Calculated properties

formula; space group; case; method; remark; HSE06 phonon thermal conductivity in the b direction at 300 K from Boltzmann transport theory with one element's mass artificially altered [W/(m K)]; c-axis lattice thermal conductivity κl at T = 300 K from Boltzmann transport with the HSE06 hybrid functional and a modified mass for one element [W/(m K)]
FePt2TaO8; Immm; temperature: 300, mass of: Ta, mass: 121.8; Boltzmann equation in the hybrid HSE06, with Ta's mass set to 121.8; without scattering by spins, k-mesh untested; 22.52; 40.86